Task: estimate the DFT (r2SCAN) result for a LaCo2AsN(100) slab (Cmcm, No. 63) (top layer LaCo2AsN, then LaCo2AsN).
Answer: outer atoms move out from slab middle (La) -0.22 Å, outer atoms move out from slab middle (As) 0.10 Å, outer atoms move out from slab middle (Co) -0.18 Å and outer atoms move out from slab middle (N) -0.12 Å